Computed values

When the reaction O-H* + Hf(NMe2)4 → O-Hf(NMe2)3* + HNMe2 (Hf(NMe2)4 = tetrakis(dimethylamido)hafnium) at a full inhibitor layer of butanoic acid (bound by nPrCOOH + OH* → C4H7O2* + H2O; 3.4 per nm²) on a-SiO2 slab with 4.1 surface OH per nm² (1.45 nm² surface unit cell) is calculated with r²SCAN+rVV10 (remark: not checked against measurements; one patch of a glass that a learned potential made; the slab has a lower form), the reaction energy before product desorption, relative to the separated reactants is -0.73 eV and the overall energy change of reaction from isolated reactants to isolated products is -0.54 eV.

We ran rev-vdW-DF2//r²SCAN+rVV10 on the reaction C6H11* + H2 → C6H12 + H* at a full inhibitor layer of 3-hexyne (bound by hexyne + H* → C6H11*; 2.5 per nm²) on a-HfO2 slab with 6.7 surface OH per nm² (1.19 nm² surface unit cell) (remark: r2SCAN+rVV10 missed its lab check on layers' densities and losses; one patch of a glass that a learned potential made) and found that its overall energy change of reaction from isolated reactants to isolated products is -0.28 eV.

When MoNF4* → MoF4* + N* on the Mo/N-terminated β-Mo2N(001) surface is calculated with r²SCAN+rVV10//rev-vdW-DF2 (remark: this method puts whole depositions too far uphill; may include the slab's own magnetism), the ΔE of reaction with adsorbates at infinite separation is -0.52 eV.

We ran optB88-vdW//rev-vdW-DF2 on the surface step MoO(OH)* + H* → MoO* + H2O* on the (110) face of molybdenum (remark: this method puts whole depositions too far uphill) and found that its ΔE of reaction with adsorbates at infinite separation is 1.62 eV.

We ran rev-vdW-DF2 on the reaction RhO(chd)* → RhO* + chd* on Rh(111) (chd: 1,3-cyclohexadiene) (remark: this method puts whole depositions too far uphill) and found that its ΔE of reaction with adsorbates at infinite separation is 0.25 eV.

When bond scission in MoOCl2* yielding MoOCl* + Cl* on hexagonal MoSi2(10-11) terminated by Si atoms is calculated with rev-vdW-DF2 (remark: this method puts whole depositions too far uphill), the ΔE of reaction with adsorbates at infinite separation is -0.07 eV.

When the reaction HCl* + O* → OH* + Cl* on Co/Si-terminated CoSi2(110) is calculated with RPBE//rev-vdW-DF2 (remark: not checked against measurements), the ΔE of reaction with adsorbates at infinite separation is -0.41 eV.

When the reaction Al(Me-amd)(CH3)* → Al(CH3)* + Me-amd* on Ru(10-11) (Me-amd: N,N'-dimethylacetamidinate) is calculated with rev-vdW-DF2 (remark: this method puts whole depositions too far uphill), the ΔE of reaction with adsorbates at infinite separation is -0.32 eV.

We ran RPBE//rev-vdW-DF2 on the decomposition of adsorbed HN(CH3)2 to adsorbed N(CH3)2 and adsorbed H on the nitrogen-terminated (10-11) face of ε-TaN (remark: not checked against measurements) and found that its ΔE of reaction with adsorbates at infinite separation is -0.75 eV.

When the reaction Si-CH3 + HF → Si-F + CH4 of one molecule with one Si-CH3 bond in a-SiCN:H with 39 at.% H (modeled as Si36N22C28H54) (at one representative 1.87 Å Si–C bond, attacked Si coordinated by 1 H and 3 C, leaving C by 3 H and 1 Si at 105°, 113° and 114° to that bond) is calculated with r²SCAN on r²SCAN+rVV10 geometries (remark: the same calculation in r2SCAN+rVV10 missed its lab check on reaction energies; the glass is a bond-switching model), the reaction energy (relative to the gas-phase molecule and pristine glass, by-product in the gas phase, negative if exothermic) is -1.78 eV.

We ran r²SCAN+rVV10//rev-vdW-DF2 on the reaction AlH(CH3)2I* + TiI3* → Ti(CH3)I3* + AlH(CH3)I* on Al-terminated Al3Ti(110) (remark: this method puts whole depositions too far uphill; a bond is so stretched that an adsorbate may be little more than its pieces; may include the slab's own magnetism) and found that its ΔE of reaction with adsorbates at infinite separation is -0.19 eV.

We ran r²SCAN+rVV10//rev-vdW-DF2 on the loss of one H atom from adsorbed Ti(NH3)I to the N/Ti-terminated TiN(100) surface, leaving Ti(NH2)I* and H* (remark: this method puts whole depositions too far uphill) and found that its ΔE of reaction with adsorbates at infinite separation is -0.91 eV.

When the reaction SiH3Cl → SiH3* + Cl* on bare Si(100) in the p(2×2) buckled-dimer reconstruction (1.18 nm² surface unit cell) is calculated with HSE06-D3(BJ)//r²SCAN+rVV10 (remark: not checked against measurements), the reaction energy before product desorption, relative to the separated reactants is -2.44 eV.

We ran RPBE//rev-vdW-DF2 on CCHCHCHCCC(ads) → CCHCHCHC(ads) + C2(ads) on mixed-terminated (Al/Ni) NiAl(110) (remark: not checked against measurements) and found that its ΔE of reaction with adsorbates at infinite separation is -0.09 eV.

We ran rev-vdW-DF2 on the Cl-transfer step from adsorbed SiHCl3 to the Ni(111) surface, SiHCl3* → SiHCl2* + Cl* (remark: not checked against measurements) and found that its ΔE of reaction with adsorbates at infinite separation is -1.48 eV.

When the reaction Al(CH3CH(CH2)CH3)2(CH3CH(CH3)O)* → Al(CH3CH(CH2)CH3)(CH3CH(CH3)O)* + CH3CH(CH2)CH3* on Al-terminated γ-TiAl(110) is calculated with rev-vdW-DF2 (remark: this method puts whole depositions too far uphill), the ΔE of reaction with adsorbates at infinite separation is -0.13 eV.